formula	theory	energy relative to the starting structure [eV]
Si: the Si(001) surface with 2 F and 1 Si added, structure 36cfc5	PBEsol	0.13
HfO2: monoclinic HfO2 with 3 C and 1 Ti added, and 1 Hf and 1 O removed, in charge state +2, structure 82ce7a	PBEsol	-0.90
SiO2: α-quartz with 1 B, 2 O and 1 H added, structure 09a684	PBEsol	-13.10